DFT results

At the r²SCAN+rVV10 level, TiAgPS5 (space group P-1, no. 2) shows a conduction-band mass along the layers of 1.9 m_0, an n-type DOS effective mass of 3.2 m_0, a conduction band effective density of states Nc at room temperature of 1.4e+20 per cm³, an E_CB2 − E_CB1 of 0.01 eV, an effective mass of holes of 4.8 m_0 and an effective mass of holes within the layers of 5.7 m_0.
According to DFT (r2SCAN), Ti3O3N2 (space group Cmc21) has a ΔE(VB1–VB2) of 0.23 eV.
At the DFT (r2SCAN) level, PdNiLa2 (space group P21/m, no. 11) shows a dNN(Ni–Pd) of 2.89 Å and a dNN(La–Ni) of 3.00 Å.
According to DFT (r2SCAN), Pd3Mn2Ge (space group C2/m, no. 12) has a plasma frequency ωp of 2.64 eV, a Fermi velocity vF (rms) of 2.93 ×10⁵ m/s, a ρ·λ of 22.4 ×10⁻¹⁶ Ω m², a lowest Drude plasma frequency of 2.09 eV, a maximum Drude plasma frequency of 3.00 eV and a figure of merit ρλ along the optimal transport axis of 17.5 ×10⁻¹⁶ Ω m².